Calculated properties

Co (Fm-3m, No. 225), adsorbed atomic N on the (111) surface, hcp-hollow adsorption of N midway between close-packed steps (type B, triangular microfacet), 3-fold coordinated by terrace Co, N–N spacing 7.3 Å in the step direction, unreconstructed vicinal (332) with 11.3 Å terraces | PBEsol | vertical distance above the unrelaxed terrace plane 0.96 angstrom | closest N-Co contact 1.74 angstrom
Al (Fm-3m, No. 225), adsorbed atomic H on the (111) surface, H* on the fcc site in the middle of the terrace (CN = 3 to terrace Al), one adsorbate per 8.5 Å step length, non-reconstructed (332) vicinal slab, 13.1 Å terraces, close-packed B-step with a triangular microfacet | PBEsol | vertical distance above the unrelaxed terrace plane 0.95 angstrom | closest H-Al contact 1.92 angstrom
Cu (Fm-3m), solute Ga on the (111) surface, unreconstructed, with the B step (close-packed, with a triangular microfacet), on the vicinal (332) surface with terraces 11.7 Å wide, one Ga per 7.6 Å of step, with Ga as an adatom on the terrace, in an fcc hollow | PBEsol | vertical distance above the unrelaxed terrace plane 1.87 angstrom | closest Ga-Cu contact 2.43 angstrom